First-principles data

| Crystal | System | Theory | Remark | Hill-averaged bulk modulus [GPa] | G_H [GPa] |
|---|---|---|---|---|---|
| polar orthorhombic (Pca21) Hf0.5Zr0.5O2 with Ni on 6.25% of the cation sites and compensating vacancies on 3.12% of the O sites | stress-free, one quasi-random Hf15Zr15Ni2O62 cell | GGA-PBEsol | not checked against measurements | 203 | 93 |
| Pca21-phase ZrO2 doped with 3.12% Gd and 3.12% Sc (cation-site basis) and containing 1.56% compensating O vacancies (O-site basis) | stress-free, one quasi-random Zr30GdScO63 cell | HSE | not checked against measurements | 204 | 100 |
| Pca2₁ HfO2 with Al on 6.25% and Nb on 6.25% of the cation sites | stress-free, one quasi-random Hf28Al2Nb2O64 cell | HSE | not checked against measurements | 184 | 103 |
| Dy-doped tetragonal (P42/nmc) Hf0.5Zr0.5O2 with Dy on 18.8% of cation sites and compensating vacancies on 4.69% of O sites | stress-free, one quasi-random Hf13Zr13Dy6O61 cell | r²SCAN+rVV10 | not checked against measurements; the tetragonal cell is distorted, and is tetragonal only on average; nearer to cubic than to tetragonal | 207 | 88 |
| tetragonal (P42/nmc) HfO2 with Te on 6.25% of the cation sites | stress-free, one quasi-random Hf30Te2O64 cell | r²SCAN+rVV10 | not checked against measurements; the tetragonal cell is distorted, and is tetragonal only on average | 210 | 64 |
| Pca2₁ ZrO2 with Y on 3.12% and Nb on 3.12% of the cation sites | stress-free, one quasi-random Zr30YNbO64 cell | r²SCAN+rVV10 | not checked against measurements | 207 | 107 |
| baddeleyite-type (P21/c) Hf0.75Zr0.25O2 with 6.25% of O sites left empty and no charge compensation of the vacancies | stress-free, one quasi-random Hf24Zr8O60 cell | r²SCAN+rVV10 | not checked against measurements | 168 | 97 |
| polar Pca2₁ HfO2 containing Pb on 3.12% of cation sites together with compensating O-site vacancies on 1.56% of O sites | stress-free, one quasi-random Hf31PbO63 cell | r²SCAN | not checked against measurements | 206 | 111 |
| Pca21-phase HfO2 with lanthanum on 6.25% of its cation sites, 1.56% of its O sites vacant to compensate and a further 3.12% vacant without compensation | stress-free, one quasi-random Hf30La2O61 cell | r²SCAN+rVV10 | not checked against measurements | 204 | 105 |
| polar orthorhombic (Pca21) HfO2 with La on 12.5% of the cation sites and compensating vacancies on 3.12% of the O sites | stress-free, one quasi-random Hf28La4O62 cell | LDA | not checked against measurements; the polar phase is strongly distorted | 214 | 88 |
| polar orthorhombic (Pca21) ZrO2 with Sc on 18.8% of the cation sites and compensating vacancies on 4.69% of the O sites | stress-free, one quasi-random Zr26Sc6O61 cell | GGA-PBEsol | not checked against measurements; a more distorted form of the stress-free polar phase is lower | 188 | 72 |
| polar orthorhombic (Pca21) Hf0.5Zr0.5O2 with Y on 3.12% of the cation sites, Gd on 3.12% of the cation sites and compensating vacancies on 1.56% of the O sites | stress-free, one quasi-random Hf15Zr15YGdO63 cell | r²SCAN+rVV10 | not checked against measurements | 211 | 105 |
| polar Pca2₁ HfO2 containing Ba on 9.38% of cation sites together with compensating O-site vacancies on 4.69% of O sites | stress-free, one quasi-random Hf29Ba3O61 cell | LDA | not checked against measurements; a more distorted form of the stress-free polar phase is lower | 186 | 92 |
| Pca2₁ ZrO2 with Al on 6.25% and W on 3.12% of the cation sites | stress-free, one quasi-random Zr29Al2WO64 cell | LDA | not checked against measurements; uncertain, as one strain is very soft | 208 | 102 |
| Ga,F-codoped monoclinic ZrO2 (P21/c) with Ga on 12.5% of cation sites and F on 6.25% of anion sites | stress-free, one quasi-random Zr28Ga4O60F4 cell | r²SCAN+rVV10 | not checked against measurements | 197 | 81 |
| Pca2₁ HfO2 with Gd on 3.12% and Ta on 3.12% of the cation sites | stress-free, one quasi-random Hf30GdTaO64 cell | r²SCAN+rVV10 | not checked against measurements | 224 | 118 |
| Pca2₁ Hf0.5Zr0.5O2 with Lu on 12.5% and Nb on 12.5% of the cation sites | stress-free, one quasi-random Hf12Zr12Lu4Nb4O64 cell | HSE | not checked against measurements | 182 | 103 |
| Gd-Nb co-doped m-Hf0.5Zr0.5O2 (P21/c), 12.5 cat% Gd and 12.5 cat% Nb | stress-free, one quasi-random Hf12Zr12Gd4Nb4O64 cell | r²SCAN+rVV10 | not checked against measurements | 151 | 89 |
| monoclinic (P21/c) HfO2 with Lu on 12.5% of the cation sites and Ta on 12.5% of the cation sites | stress-free, one quasi-random Hf24Lu4Ta4O64 cell | r²SCAN+rVV10 | not checked against measurements | 177 | 100 |
| polar Pca2₁ Hf0.5Zr0.5O2 containing Eu on 6.25% of cation sites together with compensating O-site vacancies on 1.56% of O sites | stress-free, one quasi-random Hf15Zr15Eu2O63 cell | r²SCAN+rVV10 | not checked against measurements | 209 | 104 |
| polar Pca2₁ ZrO2 containing Y on 12.5% of cation sites together with compensating O-site vacancies on 3.12% of O sites | stress-free, one quasi-random Zr28Y4O62 cell | GGA-PBEsol | not checked against measurements; a more distorted form of the stress-free polar phase is lower | 202 | 87 |
| tetragonal (P42/nmc) HfO2 with La on 6.25% of the cation sites, Sc on 6.25% of the cation sites and compensating vacancies on 3.12% of the O sites | stress-free, one quasi-random Hf28La2Sc2O62 cell | r²SCAN+rVV10 | not checked against measurements; the tetragonal cell is distorted, and is tetragonal only on average | 215 | 75 |
| polar Pca2₁ ZrO2 containing Sc on 12.5% of cation sites together with compensating O-site vacancies on 3.12% of O sites | stress-free, one quasi-random Zr28Sc4O62 cell | r²SCAN | not checked against measurements; the polar phase is strongly distorted | 196 | 83 |
| 6.25 cat% La-doped polar orthorhombic ZrO2 (Pca21) with charge-compensating vacancies on 1.56% of the oxygen sites and dopants sequentially filling neighboring cation layers perpendicular to the c axis | stress-free, Zr30La2O63 cell | GGA-PBEsol | not checked against measurements | 190 | 92 |